COS on α-cristobalite SiO₂(101) with 2.4 trimethylsiloxy and 2.4 OH groups per nm², associative (non-dissociative) adsorption at 0.61 nm⁻² by rev-vdW-DF2//r2SCAN+rVV10 (remark: not checked against measurements; one of several forms of this termination; at best metastable, as a reacted form is lower in r2SCAN+rVV10) -> electronic adsorption energy ΔE_ads, exothermic negative -0.30 eV
gas-phase dissociative ionization e⁻ + Ni(CO)3(CNMe) → Ni(CO)3 + CNMe⁺ + 2 e⁻, CNMe: methyl isocyanide by PBE0-D3(BJ)//ωB97X-D3(BJ) (remark: not checked against measurements) -> 0 K thermochemical threshold energy 12.45 eV
underdense amorphous InGaZnO₄ of density 5.53 g/cm³, O atom (bonded to 1 Ga and 2 Zn at 1.84 to 1.96 Å), pristine, quenched model 1 by r²SCAN (remark: such values missed their lab check; a learned potential made the glass) -> C_Q(¹⁷O) 4.23 MHz, asymmetry parameter η of the electric field gradient tensor 0.30
MoF₆* + H* → MoF₅* + HF* on Mo(110) (10.7 H/nm² precoverage), simulation cell of 1.12 nm² in the surface plane by harmonic transition-state theory on rev-vdW-DF2 (remark: this method missed its lab check on clean surfaces' barriers; a bond is so stretched that an adsorbate may be little more than its pieces; an adsorbed state may be short-lived; a ligand has nearly left the adsorbed molecule; may be too fast, as any rise to the separated fragments isn't counted) -> log10 of the forward rate constant in s⁻¹ at 200 °C, per site at unit coverages -0.3, log10 of the forward rate constant in s⁻¹ at 300 °C, per site at unit coverages 1.9, log10 of the forward rate constant in s⁻¹ at 400 °C, per site at unit coverages 3.5
monoclinic gallia, N_O–V_Ga complex, charge -1, spin 1/2, on the Ga site with 4 O at a mean 1.84 Å and the O site with 3 Ga at a mean 1.87 Å, about C1 symmetry, nucleus: Ga with 5 O at 1.92 to 2.01 Å and 1 N at 2.12 Å, part of the defect, 2.12 Å from the atom with the most spin by HSE (remark: this charge is never the stable one) -> nuclear quadrupole coupling constant (NQCC) of gallium-69 -21.6 MHz, ηQ 0.16, integrated spin magnetization in the atom's Voronoi volume -0.003 electrons, s-projected spin magnetization within the atom's PAW sphere -0.003 electrons, atomic p spin population ρp (PAW sphere) -0.004 electrons, d-orbital spin population in the atom's PAW sphere 0.001 electrons
monoclinic HfO₂(1̄11) with hydroxyl coverages of 2.3 OH/nm² (terminal) and 2.3 OH/nm² (bridging), reaction O-H* + HfCp(NMe2)3 → O-Hf(NMe2)3* + CpH (first ligand exchange), 1.31 nm² slab cell by ωB97M-V//r2SCAN+rVV10 (remark: r2SCAN+rVV10 missed its lab check on barriers; a higher saddle may lie on the way; a lower path may exist) -> activation energy from the adsorbed state 0.84 eV, transition-state energy relative to the separated reactants -0.48 eV, reverse activation energy from the adsorbed products 2.86 eV, overall reaction barrier, maximum energy rise from any state to a subsequent state, including product desorption 0.84 eV
ZnEt2 adsorbed on amorphous Al2O3 with 7.2 F per nm², coverage 0.45 per nm², intact by ωB97M-V//r2SCAN+rVV10 (remark: not checked against measurements; one small patch, and a learned potential made the glass; the surface is metastable, as it has a lower form; at best metastable, as a reacted form is lower in r2SCAN+rVV10; a bond of the surface opens) -> electronic adsorption energy ΔE_ads, exothermic negative -1.06 eV
transition structure for the gas-phase conversion of CH₃C(O)OH and Si(OCH₃)(OSiH₃)₃ into Si(OH)(OSiH₃)₃ and CH₃OC(CH₃)O, singlet path; second reactant: a molecular model of a methoxy group; surface modeled: silica by ωB97X-D3(BJ) -> d(H–O) of the breaking bond 1.42 angstrom, Mayer bond index of the breaking H···O bond 0.32, d(C–O) of the breaking bond 2.10 angstrom, Mayer bond index of the breaking C···O bond 0.31, distance between the H and O atoms of the bond being made 1.06 angstrom, MBO(H···O) for the bond being formed 0.70
(100) twin interface in monoclinic ZrO₂ by GGA-PBEsol (remark: from thin grains and few k-points, so it can be tenths of an eV off) -> highest occupied level vs. bulk VBM 0.00 eV, lowest unoccupied level relative to the bulk CBM 0.04 eV
gaseous AsMe2(NCO), name: (isocyanato)dimethylarsine by CCSD(T)//ωB97X-D3(BJ) (remark: not checked against measurements) -> vertical IP 9.24 eV, adiabatic IP 8.67 eV, adiabatic electron affinity (AEA) with the anion as a loose complex of fragments 0.42 eV, vertical electron detachment energy of the weakly bound anionic fragment complex 2.93 eV
the gas-phase dissociation SiHF2I⁺ → SiF2I⁺ + H by ωB97M-V//ωB97X-D3(BJ) (remark: not checked against measurements) -> 0 K dissociation energy 2.08 eV
O-doped GaN (P63mc, 6.25% of N sites substituted, 2.7×10²¹ cm⁻³), periodic neutral impurities, r2SCAN lattice of the undoped host, spin-orbit coupling neglected by HSE06 on r2SCAN geometries (remark: this method missed its lab check) -> calculated Eg(doped) − Eg(undoped), taken between host-like band edges -0.555 eV
cyclo-[CH₂CH₂CH₂CHCH] on Al-terminated Al₃Ta(110) by r2SCAN+rVV10//rev-vdW-DF2 (remark: the same calculation in rev-vdW-DF2 missed its lab check) -> adsorbate binding energy (negative = attractive) -0.54 eV, formation energy w.r.t. CH₄(g) + H₂(g) 4.89 eV
individual W adatom on the Ru(0001) slab with all fcc sites occupied by H atoms, including reactions with the surface by GGA-PBEsol (remark: the same calculation in r2SCAN+rVV10 missed its lab check; it reacts with the surface, and a lower structure may well be missing) -> energy required to remove the adatom from the surface to vacuum as a free atom 5.86 eV
zinc(II) oxide, As_O defect, under the most favourable growth conditions for the dopant, Δμ_As = -0.22 eV and Δμ_O = -3.06 eV relative to the elemental phases by r2SCAN with HSE06 band edges (remark: an unsure finite-size correction; not checked against measurements) -> formation energy (charge +3, Fermi level at VBM) -0.51 eV
Ge(110) with a monolayer of H (one on each outermost Ge atom), etch step (*Ge)(*GeH)2GeH + H2O(g) → (*Ge)(*GeH)GeH(OH) + *GeH2 (H2O breaking the Ge-Ge chain bond), periodic slab with a lateral area of 1.36 nm² by r2SCAN+rVV10 -> ΔE_ZPE, adsorbed reactant to TS -0.08 eV, zero-point energy difference, transition state minus isolated reactants -0.05 eV, zero-point energy correction to the adsorption energy prior to reaction 0.04 eV, change in zero-point energy from the separated reactants to the product 0.00 eV
elemental silicon, Alᵢ defect, [defect] = 1×10²⁰ cm⁻³, q = +1, ignoring scattering from mobile carriers by r2SCAN + T-matrix and Boltzmann transport (remark: this method missed its lab check on dopants that give free carriers) -> κL (300 K, boundary MFP 20 nm) 14.0 W/(m·K), κL (300 K, boundary MFP 100 nm) 29.0 W/(m·K), κL (300 K, boundary MFP 1000 nm) 52.4 W/(m·K)
gallium(III) nitride, Ti_Ga defect, charge 0, spin 1/2, about Cs symmetry, nucleus: Ga with 4 N at 1.94 to 1.96 Å, 3.23 Å from the atom with the most spin, mean of 2 alike by DD-PBE0 on HSE06 geometries (remark: the sign means little, as η is near 1) -> nuclear quadrupole coupling constant (NQCC) of gallium-69 2.87 MHz
cubic dysprosium(III) oxide (space group Ia3̄, #206), Moᵢ defect by r2SCAN with HSE06 band edges (remark: a lower state may be missing; less sure for a partly filled d or f shell; the host's gap may be too narrow) -> ε(+/2+) − Ev 3.16 eV, Ec − ε(+/2+) 2.30 eV, ε(0/+) − Ev 4.19 eV, Ec − ε(0/+) 1.27 eV
Σ15 (5-12)[11-2] symmetric tilt grain boundary in CsCl-type NiAl by GGA-PBEsol (remark: not checked against measurements) -> work of separation of the interface 3.62 J/m2
additional strontium atom in the amorphous Si₃N₄ matrix, 0 charge state, average over supercells by HSE06 on r2SCAN geometries (remark: not checked against measurements; a learned potential made the glass; the guest binds to a flaw of the glass in some cells; a lower path may be missing) -> diffusion barrier for 10 Å of travel starting at the global-minimum site 6.43 eV
aqueous [MoO₂(C₃H₂O₄)(OH)(H₂O)]⁻ ion, distorted octahedral, singlet, ligand bound by 2 carboxyl O; ligand, in any protonation state: malonate by B3LYP-D4/C-PCM with no outer waters -> O–H bond length for the most positively charged H 0.971 angstrom, zero-point vibrational energy (ZPVE) 257.5 kJ mol⁻¹, coordination number of Mo 6
HfZrO4 (space group Pc), vacancy of Zr next to interstitial H, polar orthorhombic phase, Hf and Zr in alternate (001) planes, charge -1, atom: O with 1 H at 0.98 Å and 2 Hf at 2.09 to 2.15 Å, 1.0 Å from the defect by r2SCAN ΔSCF (remark: such values missed their lab check) -> O 1s core-level shift relative to the same site in the perfect crystal 1.35 eV, O 1s core-level binding energy shift relative to the average over O sites in the perfect crystal 1.13 eV, O 1s BE shift due to initial-state effects, relative to the same lattice site in the pristine bulk 0.58 eV, final-state contribution to the O 1s core-level shift relative to the same site in the perfect crystal 0.77 eV
gaseous LaF3, name: lanthanum trifluoride by ωB97X-D3(BJ) -> central atom–ligand distance d(La–F) 2.156 angstrom, bond angle ∠(F–La–F) 117 degrees
tetragonal ZrO₂ in P42/nmc with La at 3.12% and Y at 3.12% of the cation sites and O vacancies at 1.56% of the O sites for charge neutrality, σ = 0, single SQS configuration, Zr₃₀LaYO₆₃ by r2SCAN+rVV10 -> effective coordination number (ECN) of O 3.4, mean bond length around O 2.161 angstrom
O vacancy capturing one H in amorphous In-Zn-O (In:Zn = 5:1), 3-site average, 4 In around the site by HSE (remark: a learned potential made the glass; not checked against measurements; the RPA puts such levels lower in energy; leaves out sites that trap nothing; some of its traps are shallow in r2SCAN, and may ionise in a larger cell) -> Ec − ε(-/+) -0.85 eV, energy of the conduction band minimum relative to the (+1/-1) transition level, after any downhill hop at each charge -1.15 eV
gas-phase dissociative ionization e⁻ + SiH3Me → SiH3⁺ + CH3 + 2 e⁻ by r2SCAN-D4//ωB97X-D3(BJ) (remark: not checked against measurements) -> 0 K thermochemical threshold energy 11.79 eV
SiI₄(ads) → SiI₃(ads) + I(ads) on NiSi(111) with mixed Ni/Si termination by rev-vdW-DF2 (remark: this method missed its lab check; the saddle is mainly another motion than the bond's breaking) -> transition-state energy relative to the adsorbed reactant 0.02 eV, ETS − E(gas-phase reactant) -0.78 eV
rutile GeO2 (space group P42/mnm), N on O's site next to interstitial H, charge +1, spin 1/2, about Cs symmetry by DD-PBE0 on HSE06 geometries -> N↑ − N↓ summed over all Ge atoms -0.02 electrons, N↑ − N↓ summed over all H atoms 0.00 electrons, N↑ − N↓ summed over all N atoms 0.90 electrons, N↑ − N↓ summed over all O atoms 0.13 electrons
rutile cell of 8 TiO₂ formula units in which 1 In and 1 Sb occupy Ti sites, lowest-energy configuration found, relaxed to zero stress, space group Cm, parent rutile axes with a ≤ b by DFT-LDA (remark: not checked against measurements) -> a 4.610 angstrom, b lattice parameter 4.610 angstrom, unit cell parameter c 2.988 angstrom, volume per formula unit 31.75 Å^3, largest departure of a unit-cell angle from 90° 0.1 degrees
MoSi2 (space group I4/mmm), C11b structure, under a constant hydrostatic pressure of 4 GPa, in shear on (110) along [1-11], other stresses relaxed, stress and strain counted from the hydrostatic state by r²SCAN -> minimum phonon frequency over q-points commensurate with a small supercell at a shear strain of 21% (excluding acoustic modes at Γ, imaginary given as negative) 1.68 THz
SiClI₃(ads) → SiI₃(ads) + Cl(ads) on CoSi(100) with mixed Co/Si termination by rev-vdW-DF2 (remark: not checked against measurements; an adsorbate has partly split) -> ΔE_rxn (species adsorbed separately) -0.18 eV